Calculated properties

hydroxylated α-cristobalite SiO2(101) (single silanols, 4.9 OH/nm²), band of the antisymmetric C-H stretch of CH3 bonded to Si (4 modes per cell) at the reacting site after the step O-H* + SiMe3(OMe) → O-SiMe2(OMe)* + CH4, 1.6 nm² cell by PBEsol (remark: the product may have lower forms) => mean length of the stretching bonds 1.103 Å
HfO2(-111) (monoclinic, clean surface), N atom (in C6H18N3Sn; bonded to 2 C and Sn, and to Hf of the surface; one of 2 alike) of the adsorbed product of the step Sn(NMe2)4 → Sn(NMe2)3* + NMe2*, coverage 0.76 per nm² by PBEsol ΔSCF on r2SCAN+rVV10 geometries (remark: not checked against measurements; the product may have lower forms) => core-level N 1s binding-energy shift (relative to N bonded to 2 C and Sn in gaseous Sn(NMe2)4) 0.61 eV
CH2NH2 adsorbed on Al/Cu-terminated η2-CuAl(001) (axes b < c < a) by rev-vdW-DF2 => net Bader charge on the adsorbate -0.81 e, work function change on adsorption (one adsorbate per 1.23 nm²) -0.43 eV, highest harmonic wavenumber of the adsorbate 3331 cm-1